Calculated properties

compound	space group	system	theory	result
Cd₂HgS₂Te	#8	-	PET-OMat-S (machine-learned potential)	lowest Γ-point phonon frequency excluding acoustic modes (imaginary reported as negative) 24.68 cm⁻¹
Sc₂CuAgO₄	#187	-	PBEsol	lowest Γ-point phonon frequency excluding acoustic modes (imaginary reported as negative) 49.91 cm⁻¹; average high-frequency dielectric constant 6.095; n_∞ (orientational average) 2.469; refractive index difference n_e − n_o -0.133
Cu3Mg	Pm-3m	-	PBEsol	lowest Γ-point phonon frequency excluding acoustic modes (imaginary reported as negative) 151.8 cm⁻¹
Mg₄Zr₄NiPd₇	#8	-	SevenNet-0 (machine-learned potential)	lowest Γ-point phonon frequency excluding acoustic modes (imaginary reported as negative) 47.94 cm⁻¹
MnPt₂Ni₄	#12	-	PET-OMat-S (machine-learned potential)	lowest Γ-point phonon frequency excluding acoustic modes (imaginary reported as negative) 93.39 cm⁻¹
NbRuMo₄	#65	-	HISS	lowest Γ-point phonon frequency excluding acoustic modes (imaginary reported as negative) 144.1 cm⁻¹
TaZnAl₂	#139	-	SevenNet-l3i5 (machine-learned potential)	lowest Γ-point phonon frequency excluding acoustic modes (imaginary reported as negative) 100.8 cm⁻¹
Nb₂Rh	#69	-	HISS	lowest Γ-point phonon frequency excluding acoustic modes (imaginary reported as negative) 114.6 cm⁻¹
Ru5Ni3	Im-3m	-	PBEsol	lowest Γ-point phonon frequency excluding acoustic modes (imaginary reported as negative) -200.9 cm⁻¹
Co₅Al₄	#139	-	PET-OMat-S (machine-learned potential)	lowest Γ-point phonon frequency excluding acoustic modes (imaginary reported as negative) 135.8 cm⁻¹
C₂₀H₁₄N₂O₈	#2	at 2 GPa	r2SCAN+D3(BJ)	lowest Γ-point phonon frequency excluding acoustic modes (imaginary reported as negative) 55.44 cm⁻¹
LiBi₄Ta₃O₁₄	#15	-	PBEsol	lowest Γ-point phonon frequency excluding acoustic modes (imaginary reported as negative) 46.22 cm⁻¹; average high-frequency dielectric constant 6.160; n_∞ (orientational average) 2.482
Hg₂CaGe	#225	-	vdW-DF-C09	lowest Γ-point phonon frequency excluding acoustic modes (imaginary reported as negative) 70.50 cm⁻¹
Ru2MoAl7Co	Cm	-	PBEsol	lowest Γ-point phonon frequency excluding acoustic modes (imaginary reported as negative) 81.01 cm⁻¹
HfTiN	#129	-	BEEF-vdW	lowest Γ-point phonon frequency excluding acoustic modes (imaginary reported as negative) 124.2 cm⁻¹
KLi₂AcBi₂	#164	-	SevenNet-0 (machine-learned potential)	lowest Γ-point phonon frequency excluding acoustic modes (imaginary reported as negative) 49.18 cm⁻¹